Calculated properties

[r²SCAN] O₂Si-back-bonded Si dangling bond near the SiO2/Si(111) interface, 1.4 Å into the amorphous SiO2 from interface 1, total charge 0, reaction: Si• + H2 → Si-H + H (remark: one path at one site in one model; the released atom ends up bonded, not free; an end point may not be fully relaxed; more than one step, with one saddle converged; only H's modes are counted; the same calculation in HSE06 missed its lab check): zero-point energy correction to the forward activation energy, with hydrogen = -0.082 eV, zero-point correction to the forward migration or reaction barrier for ²H = -0.058 eV, ZPE correction to the reverse activation energy (H) = -0.167 eV, ZPE(transition state) − ZPE(final state) for deuterium = -0.118 eV, reaction ZPE change, products minus reactants, with ¹H = 0.085 eV, zero-point energy contribution to ΔE of reaction, with deuterium = 0.060 eV
[r²SCAN] O vacancy near the interface of SiO2 on the (0001) and (000-1) faces of 4H-SiC, 5.2 Å into the amorphous SiO2 from interface 1, the Si face, (0001), of 4H-SiC against SiO2, total charge 0, reaction: Si-Si + HF → Si-F + H-Si (remark: one path at one site in one model; only H's modes are counted, with one too many at the saddle; not checked against measurements): zero-point energy correction to the forward activation energy, with hydrogen = -0.133 eV, zero-point correction to the forward migration or reaction barrier for ²H = -0.094 eV, ZPE correction to the reverse activation energy (H) = -0.086 eV, ZPE(transition state) − ZPE(final state) for deuterium = -0.060 eV, reaction ZPE change, products minus reactants, with ¹H = -0.047 eV, zero-point energy contribution to ΔE of reaction, with deuterium = -0.033 eV
[r²SCAN] oxygen vacancy near the a-SiO2/a-InGaZnO4 interface (model 2), 1.8 Å into the amorphous SiO2 from interface 2, total charge +2, reaction: H in the O vacancy + H on a nearby anion → the vacancy + H2 (remark: one path at one site in one model; only H's modes are counted, with one too many at the saddle; not checked against measurements): zero-point energy correction to the forward activation energy, with hydrogen = -0.134 eV, zero-point correction to the forward migration or reaction barrier for ²H = -0.095 eV, ZPE correction to the reverse activation energy (H) = 0.070 eV, ZPE(transition state) − ZPE(final state) for deuterium = 0.049 eV, reaction ZPE change, products minus reactants, with ¹H = -0.204 eV, zero-point energy contribution to ΔE of reaction, with deuterium = -0.144 eV
[r²SCAN] SiO2 on pseudomorphic Si0.75Ge0.25(001) with the in-plane lattice constant of Si, Si dangling bond (backed by two Si and one Ge, a centre of the Pb family) near the interface, 0.9 Å into the Si0.75Ge0.25 from interface 1, total charge 0, reaction: Si-H + H′2 → Si-H′ + HH′ (remark: one path at one site in one model; only H's modes are counted; the same calculation in HSE06 missed its lab check): zero-point energy correction to the forward activation energy, with hydrogen = -0.036 eV, zero-point correction to the forward migration or reaction barrier for ²H = -0.026 eV, ZPE correction to the reverse activation energy (H) = -0.045 eV, ZPE(transition state) − ZPE(final state) for deuterium = -0.032 eV, reaction ZPE change, products minus reactants, with ¹H = 0.009 eV, zero-point energy contribution to ΔE of reaction, with deuterium = 0.006 eV